Simulation summary

MoO2Cl2, F substituting for O (site 2 of 2) in a sheet, 1 in 8
functional: r²SCAN
CBM depth below vacuum: 6.1 eV

Hg2Zn3Se2Te3 (R3m), (11-20) surface, 4.3 Å film
functional: r²SCAN
CBM depth below vacuum: 3.6 eV

trigonal RbKZn2P2 (P-3m1), (11-20) surface, 6.1 Å thick layer
functional: r²SCAN
CBM depth below vacuum: 2.5 eV

monoclinic InSbSTe2 (Pm), sheet, thickness 1 layer
functional: HSEsol
remark: doubtful
CBM depth below vacuum: 4.8 eV

monoclinic BaTiO3 (P2_1/m), (001) surface, 18.9 Å thick layer
functional: vdW-DF
CBM depth below vacuum: 1.1 eV
experiment: BaTiO3 (P4mm): electron affinity 3.82 eV

K2PtCl6-type Rb2HfCl6, (111) surface, 17.5 Å thick layer
functional: TM
CBM depth below vacuum: 2.7 eV

Cd5Se3Te2 (R3m), (010) surface, 6.6 Å film
functional: AM05
CBM depth below vacuum: 3.7 eV

trigonal Pb2SnS2Te (P-3m1), (11-20) surface, 8.5 Å thick layer
functional: SG4
CBM depth below vacuum: 3.4 eV

rhombohedral ordered MgSe0.25Te0.75 (R3m), (11-20) surface, 8.9 Å thick layer
functional: GGA-PBEsol
CBM depth below vacuum: 3.4 eV

monoclinic InAlPSb (Cc), (010) surface, 17.0 Å thick layer
functional: SCAN
CBM depth below vacuum: 4.0 eV

Cu2SnCl6, sheet
functional: r2SCAN+D3(BJ)-ATM
CBM depth below vacuum: 5.0 eV

TiSn3S2Se6, sheet
functional: WC
CBM depth below vacuum: 5.9 eV

monoclinic Ag5Te2Se (C2/c), (110) surface, 8.7 Å thick layer
functional: r²SCAN
CBM depth below vacuum: 5.3 eV

monoclinic Cs2CaCd2S4 (C2/m), (010) surface, 4.2 Å thick layer
functional: HSE
CBM depth below vacuum: 2.3 eV

tetragonal GaMoO4F (P4/nmm), (001) surface, 8.0 Å thick layer
functional: HSE
CBM depth below vacuum: 4.4 eV

hexagonal LaSF (P-6m2), (11-20) surface, 12.3 Å thick layer
functional: vdW-DF-cx
CBM depth below vacuum: 3.4 eV